DFT results

| compound | symmetry | theory | remark | formation energy [eV per atom] |
|---|---|---|---|---|
| AuAg3In2 | Pm | DFT-r2SCAN | - | -0.06 |
| monoclinic HgZn$_{5}$O$_{6}$ | C2/m | optB88-vdW | doubtful: it includes the strain energy of another functional's geometry | -1.27 |